With HSE06 on r2SCAN+rVV10 geometries, we obtain for tetragonal (P42/nmc) ZrO2 with Ce on 6.25% of the cation sites (clamped to the polar phase's (001) plane at +2% biaxial strain, in its own lowest orientation, one quasi-random Zr30Ce2O64 cell) (remark: not checked against measurements; the tetragonal cell is distorted, and is tetragonal only on average) a highest occupied level relative to that of the polar Pca2_1 film, aligned at the anions of -0.10 eV and a ΔEC relative to the polar Pca21 film (aligned at the anions) of 0.22 eV.